DFT results

[LAK + Boltzmann transport with a constant relaxation time] half-Heusler CaAuBi, r2SCAN structure (remark: the same calculation in r2SCAN missed its lab check on Hall coefficients for a constant mean free path; without dispersion, so weakly bound layers or chains may lie too far apart): ordinary weak-field Hall coefficient at 295 K (negative if electron-like) = -71.8 ×10⁻¹⁰ m³/C
[r²SCAN + Boltzmann transport with a constant mean free path] CsCl-type YRh, r2SCAN structure (remark: this method missed its lab check; the mean Hall coefficient's sign depends on the scattering that is assumed; the bands' parts of the mean Hall coefficient nearly cancel, so unequal scattering could change even its sign): ordinary weak-field Hall coefficient at 295 K (negative if electron-like) = -0.323 ×10⁻¹⁰ m³/C
[r²SCAN + Boltzmann transport with electron-phonon scattering] delta-Pd₂Al₃ (remark: this method missed its lab check on Hall coefficients for a constant mean free path): ordinary weak-field Hall coefficient at 295 K (negative if electron-like) (field along a) = 2.59 ×10⁻¹⁰ m³/C, ordinary weak-field Hall coefficient at 295 K (negative if electron-like) (field along c) = 3.91 ×10⁻¹⁰ m³/C, ordinary weak-field Hall coefficient at 295 K (negative if electron-like) (averaged over directions) = 3.03 ×10⁻¹⁰ m³/C, phonon-limited Hall mobility at 295 K (from the means over directions) = 49 cm²/(V s)
[r²SCAN+SOC + Boltzmann transport with a constant relaxation time] La-Zn-Sn compound LaZnSn (P6₃/mmc), r2SCAN structure (remark: the same calculation in r2SCAN missed its lab check on Hall coefficients for a constant mean free path; the mean Hall coefficient's sign depends on the scattering that is assumed): ordinary weak-field Hall coefficient at 295 K (negative if electron-like) (field along a) = 7.41 ×10⁻¹⁰ m³/C, ordinary weak-field Hall coefficient at 295 K (negative if electron-like) (field along c) = 22.3 ×10⁻¹⁰ m³/C, ordinary weak-field Hall coefficient at 295 K (negative if electron-like) (averaged over directions) = 12.4 ×10⁻¹⁰ m³/C
[r²SCAN+SOC + Boltzmann transport with a constant mean free path] Sr-Pd-Cd compound SrPdCd₂ (Cmcm), r2SCAN structure, axes a < c < b (remark: the same calculation in r2SCAN missed its lab check; the mean Hall coefficient's sign depends on the scattering that is assumed; so anisotropic that a polycrystal's value can lie far from the mean): ordinary weak-field Hall coefficient at 295 K (negative if electron-like) (field along a) = -0.951 ×10⁻¹⁰ m³/C, ordinary weak-field Hall coefficient at 295 K (negative if electron-like) (field along b) = -0.555 ×10⁻¹⁰ m³/C, ordinary weak-field Hall coefficient at 295 K (negative if electron-like) (field along c) = 1.53 ×10⁻¹⁰ m³/C, ordinary weak-field Hall coefficient at 295 K (negative if electron-like) (averaged over directions) = 0.009 ×10⁻¹⁰ m³/C
[LAK + Boltzmann transport with a constant mean free path] antifluorite diiridium phosphide, r2SCAN structure (remark: the same calculation in r2SCAN missed its lab check; the lattice has imaginary phonons at 295 K in one or more functionals): ordinary weak-field Hall coefficient at 295 K (negative if electron-like) = 2.23 ×10⁻¹⁰ m³/C
[HSE06 + Boltzmann transport with a constant mean free path] NbRhP (niobium rhodium phosphide) (Pnma), r2SCAN structure, axes b < a < c (remark: the same calculation in r2SCAN missed its lab check; a component's sign depends on the scattering that is assumed): ordinary weak-field Hall coefficient at 295 K (negative if electron-like) (field along a) = 0.659 ×10⁻¹⁰ m³/C, ordinary weak-field Hall coefficient at 295 K (negative if electron-like) (field along b) = -5.05 ×10⁻¹⁰ m³/C, ordinary weak-field Hall coefficient at 295 K (negative if electron-like) (field along c) = -3.36 ×10⁻¹⁰ m³/C, ordinary weak-field Hall coefficient at 295 K (negative if electron-like) (averaged over directions) = -2.58 ×10⁻¹⁰ m³/C
[r²SCAN+SOC + Boltzmann transport with a constant relaxation time] BaAu2 (P6/mmm), r2SCAN structure (remark: the same calculation in r2SCAN missed its lab check on Hall coefficients for a constant mean free path): ordinary weak-field Hall coefficient at 295 K (negative if electron-like) (field along a) = -5.21 ×10⁻¹⁰ m³/C, ordinary weak-field Hall coefficient at 295 K (negative if electron-like) (field along c) = -1.64 ×10⁻¹⁰ m³/C, ordinary weak-field Hall coefficient at 295 K (negative if electron-like) (averaged over directions) = -4.02 ×10⁻¹⁰ m³/C
[LAK + Boltzmann transport with a constant mean free path] La3MgBi5 (P63/mcm), r2SCAN structure (remark: the same calculation in r2SCAN missed its lab check; without dispersion, so weakly bound layers or chains may lie too far apart; a component's sign depends on the scattering that is assumed): ordinary weak-field Hall coefficient at 295 K (negative if electron-like) (field along a) = -3.73 ×10⁻¹⁰ m³/C, ordinary weak-field Hall coefficient at 295 K (negative if electron-like) (field along c) = 15.8 ×10⁻¹⁰ m³/C, ordinary weak-field Hall coefficient at 295 K (negative if electron-like) (averaged over directions) = 2.79 ×10⁻¹⁰ m³/C
[PBEsol + Boltzmann transport with electron-phonon scattering] B2 HfRu (remark: the same calculation in r2SCAN missed its lab check on Hall coefficients for a constant mean free path): ordinary weak-field Hall coefficient at 295 K (negative if electron-like) = 11.6 ×10⁻¹⁰ m³/C, phonon-limited Hall mobility at 295 K = 220 cm²/(V s)
[r²SCAN + Boltzmann transport with a constant relaxation time] Ti3Pd5 (P4/mmm), r2SCAN structure (remark: this method missed its lab check on Hall coefficients for a constant mean free path; the lattice has imaginary phonons at 295 K in one or more functionals; the mean Hall coefficient's sign depends on the scattering that is assumed; so anisotropic that a polycrystal's value can lie far from the mean): ordinary weak-field Hall coefficient at 295 K (negative if electron-like) (field along a) = -3.63 ×10⁻¹⁰ m³/C, ordinary weak-field Hall coefficient at 295 K (negative if electron-like) (field along c) = 0.785 ×10⁻¹⁰ m³/C, ordinary weak-field Hall coefficient at 295 K (negative if electron-like) (averaged over directions) = -2.16 ×10⁻¹⁰ m³/C
[r²SCAN + Boltzmann transport with a constant relaxation time] Pd13Ga5 (C2/m), r2SCAN structure, axes b < c < a (remark: this method missed its lab check on Hall coefficients for a constant mean free path): ordinary weak-field Hall coefficient at 295 K (negative if electron-like) (averaged over directions) = -1.90 ×10⁻¹⁰ m³/C